Simulation summary

We ran PBE on a 2D sheet of SnPtTe4 and found that its ionization energy is 4.23 eV.

When a sheet of Bi2Se2Te (-1.5% biaxial strain in its plane) is calculated with PBE, the ionization energy is 5.91 eV.

We ran PBEsol on a 2D sheet of WMoO6 (remark: doubtful) and found that its ionization energy is 8.72 eV.

We ran PBEsol on a 2D sheet of BN (+3% equibiaxial in-plane strain) and found that its ionization energy is 6.01 eV.

We ran LDA on a 2D sheet of GeAsSe (+1% equibiaxial in-plane strain) and found that its ionization energy is 5.87 eV.

We ran PBE on a sheet of ScInSe2Te (remark: doubtful) and found that its ionization energy is 5.74 eV.

We ran SCAN on a 2D sheet of TiSn2S3Se3 (uniaxial Δa/a0 = +0.5%, with a the shortest lattice vector) (remark: doubtful) and found that its ionization energy is 6.41 eV.

When a 2D sheet of Mo2SSe3 is calculated with HSE06@PBE (remark: doubtful), the ionization energy is 5.38 eV.

We ran PBE on a 2D sheet of SnS2 and found that its ionization energy is 6.81 eV.

When a 2D sheet of HfSe2 is calculated with PBE, the ionization energy is 5.58 eV.

When a 2D sheet of BiSb5Se9 is calculated with PBE, the ionization energy is 5.50 eV.

When a 2D sheet of WTe2 (+0.5% equibiaxial in-plane strain) is calculated with PBE, the ionization energy is 4.67 eV.

We ran HSE06@PBE on a 2D sheet of TlGaS2 (keeping the TlGaSe2 lattice) (remark: doubtful) and found that its ionization energy is 6.30 eV.

When a sheet of WS2 (+1% biaxial strain in its plane) is calculated with WC, the ionization energy is 5.74 eV.

When a 2D sheet of BiInTe3 is calculated with PBEsol (remark: doubtful), the ionization energy is 4.56 eV.

When a 2D sheet of VSe2 is calculated with HSE06, the ionization energy is 6.20 eV.

We ran r2SCAN on a 2D sheet of HfSSe and found that its ionization energy is 6.17 eV.

We ran LDA on a 2D sheet of ZnSnO2 (remark: doubtful) and found that its ionization energy is 5.04 eV.

We ran HSEsol on a sheet of Bi2SeTe2 and found that its ionization energy is 5.85 eV.

We ran LDA on a 2D sheet of Bi2S3 (-1% equibiaxial in-plane strain) and found that its ionization energy is 6.46 eV.

We ran LDA on a 2D sheet of Sb2Se2Te (+3% equibiaxial in-plane strain) (remark: doubtful) and found that its ionization energy is 5.72 eV.

When a 2D sheet of Pb2SSe (uniaxial Δa/a0 = +4%, with a the shortest lattice vector) is calculated with PBEsol (remark: doubtful), the ionization energy is 4.36 eV.

When a 2D sheet of TlI is calculated with r2SCAN, the ionization energy is 5.48 eV.

When a sheet of WMoTe4 (+1.2% biaxial strain in its plane) is calculated with LDA+SOC, the ionization energy is 4.92 eV.

When a 2D sheet of CdCl2 (+3% in-plane uniaxial strain perpendicular to the shortest lattice vector, other dimensions fixed) is calculated with HSE06, the ionization energy is 8.85 eV.

When a sheet of W2MoS6 (+4.8% uniaxial strain along a shortest lattice vector) is calculated with PBEsol, the ionization energy is 5.78 eV.

We ran r2SCAN on a 2D sheet of SnGeSb4Te8 and found that its ionization energy is 4.69 eV.

When a 2D sheet of MoSeTe (uniaxial Δa/a0 = +3%, with a the shortest lattice vector) is calculated with PBE (remark: doubtful), the ionization energy is 4.83 eV.

When a 2D sheet of HfSnSeS3 is calculated with PBE, the ionization energy is 6.44 eV.

When a 2D sheet of SnMgO2 is calculated with PBEsol, the ionization energy is 5.10 eV.

We ran rSCAN on a sheet of MoO2Br2 (+1% biaxial strain in its plane) and found that its ionization energy is 7.40 eV.

We ran HSE06 on a 2D sheet of GeBi2Te4 (uniaxial Δa/a0 = +2%, with a the shortest lattice vector) and found that its ionization energy is 5.48 eV.